Computed values

| crystal | symmetry | system | method | remark | result |
|---|---|---|---|---|---|
| KLi2As | Pmmn | temperature: 300 | r²SCAN | - | lattice thermal conductivity along the most conductive direction at room temperature (BTE, r2SCAN) 4.10 W m⁻¹ K⁻¹; lattice contribution to the thermal conductivity at room temperature (directional average, single isotope per element, r2SCAN + BTE) 2.63 W m⁻¹ K⁻¹; four-phonon (4ph) share of scattering among the phonons responsible for heat transport at room temperature from the Peierls–Boltzmann equation in r2SCAN 15.0 %; phonon mean free path at which the normalized cumulative κL reaches 0.5 (BTE with r2SCAN, T = 300 K) 13.4 nm; κ_lat along the a axis at room temperature from the phonon Boltzmann equation in r2SCAN 4.10 W m⁻¹ K⁻¹; κph(300 K) parallel to b from the Peierls–Boltzmann equation at the r²SCAN level 2.19 W m⁻¹ K⁻¹ |
| A15 Mo3Ge | Pm-3n | (110)-oriented surface | GGA-PBEsol | - | electron work function 4.60 eV |
| Sr7CaTa6V2O24 | R32 | - | r²SCAN | - | theoretical bandgap energy 0.00 eV |
| AlGa2Fe | P-421m | - | r²SCAN | - | mean atomic volume 15.4 Å³/atom |
| Bi2SnS4 | Pnma | - | r²SCAN | - | compression modulus 32 GPa |
| K2BaTe | I4/mmm | - | r²SCAN+rVV10 | - | compression modulus 9 GPa |
| zinc silicon arsenide | R3m | (01-18)-oriented surface | r²SCAN+rVV10 | - | surface energy γ 0.70 J m-2 |
| Sc15Sb17S48 | P1 | gap: HSE06, wavelength: 1310, height: 262 | r²SCAN with the gap of HSE06, with independent particles | - | maximum principal index of refraction at λ = 1310 nm 3.20 |
| Ta7GdO19 | P-6c2 | (10-14)-oriented surface | r²SCAN | - | surface energy γ 1.53 J m-2 |
| CrHfSbO6 | P21/c | - | r²SCAN+U | - | rigidity modulus 98 GPa; modulus of elasticity in tension 253 GPa |
| Ga4ZnP4S | R3m | - | r²SCAN+rVV10 | - | E_f -0.59 eV/atom |
| Ca6Ta7N14 | R-3 | (3-1-24) surface | r²SCAN | - | surface energy γ 0.97 J m-2 |
| Ti4La2O11 | P321 | - | r²SCAN | - | mass density 5.41 g/cm³; cohesive energy (E_coh) 6.83 eV/atom |
| Zr6GaN4 | Cmcm | - | r²SCAN | - | rigidity modulus 106 GPa; modulus of elasticity in tension 269 GPa |
| B2PS | P-3m1 | - | MPB, on r²SCAN with the gap of HSE06 | the shortest wavelength that was tried | shortest anomalous-dispersion wavelength λ_min of a waveguide 831 nm |
| CaFeSnP3O12 | R3c | - | r²SCAN+U | - | magnetization M 0.00 μB per atom |
| ordered IrGe0.25Si0.75 | Pm | - | r²SCAN | - | E_f -0.62 eV/atom |
| ordered K0.5Na0.5Cl | R-3m | (10-14)-oriented surface | r²SCAN+rVV10 | - | surface energy γ 0.22 J m-2 |
| Ti2ScB2N2 | R-3m | - | r²SCAN | - | compression modulus 255 GPa |
| cesium aluminate | Fd-3m | - | r²SCANh | without LO-TO splitting | top zone-centre optical mode 912 cm⁻¹ |
| Ti2Cu3PbO7 | P63/mcm | (11-22)-oriented surface | r²SCAN | - | surface energy γ 0.19 J m-2 |
| La2NiHfO6 | P21/c | - | r²SCAN+U | - | magnetization M 0.00 μB per atom |
| Zr9YO20 | P1 | - | an independent-particle absorption spectrum (r²SCAN, shifted to HSE06's gap) | by direct transitions alone, 0.04 eV above the indirect gap | photon energy at α = 1 × 10⁴ cm⁻¹ 2.23 eV |
| VPtF8 | Pmna | - | r²SCAN+U+rVV10 | - | rigidity modulus 26 GPa; modulus of elasticity in tension 64 GPa |